{"formula": "α-cristobalite SiO2(101) slab terminated by 4.9 single Si–OH groups per nm² of surface", "case": "etch step (*NH)Si(CH3)3 + HF(g) → *NH2 + SiF(CH3)3(g) (HF breaking the last Si-N back bond), 1.63 nm² surface cell", "xc": "HSE06-D3(BJ)//r²SCAN+rVV10", "computed thin-slab energy gap before the reaction step, taking surface states into account [eV]": 6.24, "highest occupied orbital energy of the initial slab on the absolute vacuum scale [eV]": -7.46, "E_LUMO (slab, before reaction, vs. vacuum) [eV]": -1.22, "computed post-step slab gap (thin slab, incl. surface states, free of gaseous products) [eV]": 6.97, "vacuum-referenced energy of the slab's highest occupied state after reaction and desorption of any volatile product [eV]": -8.26, "E_LUMO of the reacted slab (E_vac = 0, any gas product removed) [eV]": -1.29}